Computed values

Q: What does optB88-vdW//rev-vdW-DF2 give for CH₂OH on Mo(321) with 6.3 preadsorbed I atoms per nm² (1.11 nm² surface supercell) (remark: the same calculation in rev-vdW-DF2 missed its lab check on clean surfaces)?
A: The formation energy (gas-phase references: CH₄, H₂O, H₂) is 1.02 eV and the ΔE_ads relative to the clean surface (positive = weaker adsorption) is 0.74 eV.

Q: What does r²SCAN with semicore states give for an O atom (bonded to 2 Ga and 1 Zn at 1.83 to 1.92 Å) in amorphous Ga-Zn oxide (Ga:Zn = 5:1) (defect-free, quenched sample 7) (remark: such values missed their lab check; a learned potential made the glass)?
A: The oxygen-17 quadrupolar coupling C_Q is 6.66 MHz.